First-principles data

We ran DFT (PBEsol) on Ti2SiPb (P-6m2) (-1.5% biaxial strain in the (0001) plane, other dimensions held) and found that its DOS near E_F (about ±0.2 eV) is 0.718 states/eV per atom, its E_strain is 5.920 meV/atom and its mean in-plane stress σ_∥ (positive = tensile) is -2.945 GPa.

We ran DFT (PBEsol) on a sheet of PdTa2S3Se3 (+4.8% uniaxial strain in its plane, at right angles to a shortest lattice vector, other dimensions held) and found that its DOS near E_F (about ±0.2 eV) is 0.128 states/eV per atom.

When rock-salt SeY is calculated with DFT (LDA), the DOS near E_F (about ±0.2 eV) is 0.459 states/eV per atom, the avg. Fermi velocity v_F is 9.093 10⁵ m/s, the G_H is 39.17 GPa, the Hill Young's modulus E_H is 103.4 GPa, the elastic constant C11 is 241.8 GPa and the elastic constant C12 is 22.86 GPa.

When GeHfSi3Ti (C2, #5) is calculated with DFT (PBE), the DOS near E_F (about ±0.2 eV) is 0.344 states/eV per atom.

We ran DFT (PBEsol) on MgSi2 (R-3m) (-0.8% uniaxial strain along [0001]) and found that its DOS near E_F (about ±0.2 eV) is 0.272 states/eV per atom, its avg. Fermi velocity v_F is 7.897 10⁵ m/s, its E_strain is 0.380 meV/atom and its σ_uniaxial (tensile > 0) is -0.798 GPa.

When BiGaITl (P63mc, #186) is calculated with DFT (PBEsol) (remark: doubtful), the DOS near E_F (about ±0.2 eV) is 0.159 states/eV per atom.

When Ni2PdPt (Cmmm, #65) is calculated with LDA (VWN), the DOS near E_F (about ±0.2 eV) is 1.738 states/eV per atom, the avg. Fermi velocity v_F is 2.455 10⁵ m/s, the spin polarization near the Fermi level is -49.41 % and the maximum site-projected spin moment is 0.631 μB.

We ran SCAN on Pt2Pd2GeSi3 (Pm) (at 5 GPa) and found that its DOS near E_F (about ±0.2 eV) is 0.233 states/eV per atom.

When C2HfSi (P-6m2, #187) is calculated with DFT (r2SCAN), the DOS near E_F (about ±0.2 eV) is 0.158 states/eV per atom and the avg. Fermi velocity v_F is 5.045 10⁵ m/s.

We ran DFT (PBE) on Ca2Hf2SnCl5 (Immm) and found that its DOS near E_F (about ±0.2 eV) is 0.318 states/eV per atom.

We ran DFT (PBE) on C4Ta2TiV (Pmmm, #47) (-1.6% biaxial strain in the (010) plane) and found that its DOS near E_F (about ±0.2 eV) is 0.366 states/eV per atom.

When C5TaW4 (P-6m2, #187) (+4.5% biaxial strain in the (0001) plane, other dimensions held) is calculated with DFT (PBEsol), the DOS near E_F (about ±0.2 eV) is 0.294 states/eV per atom, the E_strain is 108.6 meV/atom and the mean in-plane stress σ_∥ (positive = tensile) is 33.27 GPa.

We ran DFT (r2SCAN) on LaYV2O6 (P-3m1) (spins ferromagnetic) and found that its DOS near E_F (about ±0.2 eV) is 0.349 states/eV per atom, its spin polarization near the Fermi level is 99.97 % and its maximum site-projected spin moment is 1.863 μB.

When HfCrO5 (Pm) is calculated with DFT (PBE) (remark: doubtful), the DOS near E_F (about ±0.2 eV) is 0.148 states/eV per atom.

When NbS2Se2W (P-6m2, #187) (-1.5% uniaxial strain along [11-20]) is calculated with optB88-vdW, the DOS near E_F (about ±0.2 eV) is 0.483 states/eV per atom.

We ran WC on Tl2Ga2SbBi3 (Pm) (-2.4% biaxial strain in the (001) plane) and found that its DOS near E_F (about ±0.2 eV) is 0.483 states/eV per atom.